With HSE06, we obtain for GeSi2N4 in I-42d, no. 122 a calculated least direct gap of 5.02 eV.
With r2SCAN, we obtain for Zn6As3Br2Cl in I212121, no. 24 an energy of formation of -0.55 eV/atom.
With HSE06, we obtain for ordered BeTe0.25S0.75 in Pmc21, no. 26 a net moment of 0.00 μB/atom.
Calculations on a TlHo2(AsO4)3(0 1 0) slab in C2/c, no. 15 with band alignment in G0W0 (on r2SCAN's bands) (remark: 4f levels left out) yield an ionisation energy by G0W0 of 9.35 eV and an electron affinity by G0W0 at the most stable face of 5.35 eV.
Calculations on Pt2GaSi in Pmn21, no. 31 with r2SCAN yield a bulk modulus of 181 GPa.
With r2SCAN, we obtain for a Mg2CdS3(21-31) slab in P3m1, no. 156 a surface energy of 0.65 J/m2.
With r2SCAN+rVV10, we obtain for LaCdAsSe in Pmmn, no. 59 a bulk modulus of 65 GPa.
With HSEsol, we obtain for Lu17Al15O48 in P-1, no. 2 a net moment of 0.00 μB/atom.
Calculations on Al4BiSb3 in Pmn21, no. 31 with r2SCAN+rVV10 yield a volume of 29.8 Å³/atom.
Calculations on Y2GaRhW2O12 in P21, no. 4 with r2SCAN yield a net moment of 0.00 μB/atom.
With r2SCAN, we obtain for Zn8Ti12N9 in P-1, no. 2 a volume of 11.8 Å³/atom.
Calculations on PbLa7GaAl7O24 in R3, no. 146 with r2SCANh yield an energy of formation of -3.36 eV/atom.
Calculations on an α-strontium(1 0 0) slab with r2SCAN+rVV10 yield a work function of 2.65 eV. Measurements on Sr (fcc, Fm-3m) find a work function of 2.59 eV.
Calculations on Ti5Ga3 in P63/mcm, no. 193 with r2SCAN yield a density of 5.66 g/cm³, an energy above competing phases of 26 meV/atom, a cohesive energy of 4.47 eV/atom and a states at Fermi level of 0.47 per eV per atom.
With r2SCAN, we obtain for the (113) surface of PdCu4AgAu6 in Pmmm a surface energy of 1.13 J/m2.
Calculations on a MgZnTiO4(0 0 1) slab in P4122, no. 91 with r2SCAN yield a surface energy of 1.23 J/m2.
Calculations on Ba2PdSe in R-3m with r2SCANh yield a calculated least direct gap of 1.44 eV, a calculated band gap with spin-orbit coupling of 1.43 eV, a density of 5.33 g/cm³ and an energy above competing phases of 92 meV/atom.
With HSE06, we obtain for SrMg23O24 in Cmmm, no. 65 a net moment of 0.00 μB/atom.
Calculations on a Cu3Ge2Nb2O12(0 1 0) slab in C2/m, no. 12 with r2SCAN+U yield an ionization energy of 6.39 eV.
Calculations on YRuSi in P4/nmm, no. 129 with r2SCAN yield a density of 6.30 g/cm³, an energy above competing phases of -29 meV/atom, a cohesive energy of 5.91 eV/atom and a states at Fermi level of 0.58 per eV per atom.
Calculations on the point defect H_i in Li3Ca9Nd3Mg34Zn9 in R3m, no. 160 with r2SCAN (remark: 4f moments left out) yield a binding energy of one added H atom of 1.10 eV, a volume that one added H atom takes up of 1.3 Å³ and a change of the cell's net moment with one H atom added of -1.1 μB.
With r2SCAN+rVV10, we obtain for NaBa4Sb3 in Pnma, no. 62 an energy of formation of -1.16 eV/atom.
Calculations on Sc4Zr9S24 in P-3m1 with r2SCAN+rVV10 yield a shear modulus of 35 GPa and a Young's modulus of 87 GPa.
With r2SCAN, we obtain for TiCoNi13Zn8GaAl6 in Amm2, no. 38 a density of 7.52 g/cm³, an energy above competing phases of 33 meV/atom, a cohesive energy of 3.96 eV/atom and a states at Fermi level of 0.49 per eV per atom.